V in Im-3m
functional: LDA
DOS within ~0.2 eV of EF: 1.696 states/eV per atom
mean carrier speed at the Fermi energy: 4.208 10⁵ m/s

YMg intermetallic in Pm-3m, using the YZn cell parameters
functional: optB88-vdW
DOS within ~0.2 eV of EF: 1.006 states/eV per atom
mean carrier speed at the Fermi energy: 3.123 10⁵ m/s